Simulation summary

delta-Pd2Al3 [P-3m1], at 1.5 GPa by HSE06 hybrid DFT (remark: without LO-TO splitting) => top zone-centre optical mode 341 cm^-1
Mg2Si2P3Sb [C2] by PET-OMat-S (machine-learned potential) (remark: without LO-TO splitting) => top zone-centre optical mode 453 cm^-1
monoclinic Sr6AsN [C2/m], -3% [100] uniaxial strain by DFT (PBEsol) (remark: without LO-TO splitting) => top zone-centre optical mode 285 cm^-1
orthorhombic NbInGa [Cmcm] by r2SCAN meta-GGA (remark: without LO-TO splitting) => top zone-centre optical mode 229 cm^-1
rhombohedral K2LuTlI6 [R3] by PET-OMAD-S (machine-learned potential) (remark: without LO-TO splitting) => top zone-centre optical mode 112 cm^-1
tetragonal HfMoSn [I4mm] by DFT (PBEsol) (remark: without LO-TO splitting) => top zone-centre optical mode 200 cm^-1
rhombohedral CsAu2RhCl6 [R-3], at 6 gigapascals by SevenNet-0 (machine-learned potential) (remark: without LO-TO splitting) => top zone-centre optical mode 321 cm^-1
GeGa2Te4 [R-3m] by r²SCAN+rVV10 (remark: without LO-TO splitting) => top zone-centre optical mode 189 cm^-1